DFT results

* subsurface interstitial N under the stepped Mo(321) surface, the most weakly bound atom of an adsorbed layer of 5.4 N atoms/nm² (3 per cell), with the others left on the surface, most stable site 2.15 to 4.3 Å deep: RPBE on rescaled rev-vdW-DF2 geometries (remark: the same calculation in rev-vdW-DF2 missed its lab check on pure metals; a whole plane shifted sideways, so it may depend on the slab's size) energy relative to N on the surface 1.82 eV
* N in a subsurface interstice of ferromagnetic Co(0001), 5 N adatoms per cell (10.5 nm⁻²), the most weakly bound one moved to its preferred site between 2.15 and 4.3 Å deep while the rest remain adsorbed: RPBE on rescaled rev-vdW-DF2 geometries (remark: the same calculation in rev-vdW-DF2 missed its lab check on pure metals) energy relative to N on the surface -0.01 eV
* Si-terminated RhSi(011) (MnP type) with subsurface interstitial N, lattice axes b < a < c, N coverage 5.1 nm⁻² (4 atoms per cell), most weakly bound adatom in its most stable site up to 2.15 Å deep, other adatoms remaining on the surface: BEEF-vdW on rescaled rev-vdW-DF2 geometries (remark: the same calculation in rev-vdW-DF2 missed its lab check on pure metals; reference state: metastable, as a structure with another adatom moved lies lower) energy relative to N on the surface 0.58 eV
* subsurface interstitial N under the Cu(111) surface, the most weakly bound atom of an adsorbed layer of 5.9 N atoms/nm² (3 per cell), with the others left on the surface, most stable site 2.15 to 4.3 Å deep: RPBE on rescaled rev-vdW-DF2 geometries (remark: the same calculation in rev-vdW-DF2 missed its lab check on pure metals; this atom moved to a lower site on the surface, so it may no longer be the most weakly bound; a whole plane shifted sideways, so it may depend on the slab's size; reference state: metastable, as a structure with two adatoms bonded lies lower) energy relative to N on the surface 0.64 eV
* interstitial N in the subsurface of Al-terminated Al₃Ti(110), 7 N adatoms per cell (10.0 nm⁻²), the most weakly bound one moved to its preferred site between 2.15 and 5 Å deep while the rest remain adsorbed: RPBE on rescaled rev-vdW-DF2 geometries (remark: the same calculation in rev-vdW-DF2 missed its lab check on pure metals; the layer reconstructs the surface, and other reconstructions may be lower; a whole plane shifted sideways, so it may depend on the slab's size; reference state: metastable, as a structure with a displaced host atom lies over 1 eV lower) energy relative to N on the surface 0.09 eV